* 4H-silicon carbide (space group P6_3mc), Ca_Si center, 4H polytype, charge 0, spin 1, on the quasi-cubic site of Si, about Cs symmetry, nucleus: Ca with 5 C at 2.23 to 2.89 Å, part of the defect, 2.24 Å from the atom with the most spin: HSE06 (remark: rough, as it's sensitive to the k-mesh; the isotropic part lacks core polarization) A_iso(⁴³Ca) -8.91 MHz, anisotropic ⁴³Ca hyperfine constant b (A∥ = a + 2b) 4.22 MHz
* AlN (aluminum nitride), Ca_Al–Li_Al complex, charge 0, spin 1/2, about C1 symmetry, nucleus: Ca with 5 N at 2.21 to 2.89 Å, part of the defect, 2.48 Å from the atom with the most spin: HSE06 (remark: the isotropic part lacks core polarization) A_iso(⁴³Ca) -5.11 MHz, anisotropic ⁴³Ca hyperfine constant b (A∥ = a + 2b) -1.50 MHz